First-principles data

r²SCAN+rVV10 predicts that AcS2 in P21/c has a nearest neighbours (S–S) of 2.13 Å and a nearest neighbours (Ac–S) of 2.97 Å.
r2SCAN gives Y2TmRb3O6 in C2/m a nearest neighbours (Tm–O) of 2.27 Å, a nearest neighbours (Y–O) of 2.31 Å and a nearest neighbours (Rb–O) of 2.90 Å.
r2SCAN predicts that Ca3Pt2 in R-3 has a nearest neighbours (Ca–Pt) of 2.88 Å.
r²SCAN+rVV10 predicts that FeThBr in P-3m1 has a nearest neighbours (Fe–Fe) of 2.39 Å, a nearest neighbours (Fe–Th) of 2.90 Å and a nearest neighbours (Th–Br) of 3.13 Å.
r²SCAN+rVV10 predicts that LaIrSb in I41md has a nearest neighbours (Ir–Sb) of 2.59 Å and a nearest neighbours (La–Ir) of 3.21 Å.
r²SCAN+rVV10 gives Pa3ScK4Te8 in R-3m a nearest neighbours (Sc–Te) of 3.00 Å, a nearest neighbours (Pa–Te) of 3.13 Å and a nearest neighbours (K–Te) of 3.42 Å.
r²SCAN+rVV10 predicts that Ba2NCl in R3m has a nearest neighbours (Ba–N) of 2.75 Å and a nearest neighbours (Ba–Cl) of 3.29 Å.
r²SCAN+U gives CuSeO4 (cupric selenate) in C2/c a nearest neighbours (Se–O) of 1.65 Å and a nearest neighbours (Cu–O) of 1.94 Å.
r2SCAN gives VMnLi2Se4 in P2/m a nearest neighbours (V–Se) of 2.57 Å, a nearest neighbours (Mn–Se) of 2.58 Å and a nearest neighbours (Li–Se) of 2.73 Å.
r2SCAN predicts that Co5Sc2GeB2 in P4/mbm has a nearest neighbours (Co–B) of 2.06 Å, a nearest neighbours (Co–Ge) of 2.48 Å and a nearest neighbours (Sc–B) of 2.50 Å.
r2SCAN gives CuPd4Sc in Cmmm a nearest neighbours (Pd–Cu) of 2.68 Å and a nearest neighbours (Sc–Pd) of 2.69 Å.
r2SCAN predicts that AlIn4Mg2Sr in R-3m has a nearest neighbours (In–Al) of 2.83 Å, a nearest neighbours (Mg–In) of 3.00 Å and a nearest neighbours (Sr–In) of 3.47 Å.
r²SCAN+U gives KLiPuCl5 in C2/c a nearest neighbours (Li–Cl) of 2.36 Å, a nearest neighbours (Pu–Cl) of 2.72 Å and a nearest neighbours (K–Cl) of 3.13 Å.
r²SCAN+rVV10 gives C12H14Cl2O4 in C2/c a nearest neighbours (C–H) of 1.09 Å, a nearest neighbours (C–O) of 1.22 Å, a nearest neighbours (C–C) of 1.36 Å and a nearest neighbours (C–Cl) of 1.72 Å.
r²SCAN+rVV10 gives AmCsS2 in R-3m a nearest neighbours (Am–S) of 2.81 Å and a nearest neighbours (Cs–S) of 3.49 Å.
r2SCAN predicts that hexagonal lithium tetrahydridoborate in P6_3mc has a nearest neighbours (B–H) of 1.21 Å and a nearest neighbours (Li–H) of 1.88 Å.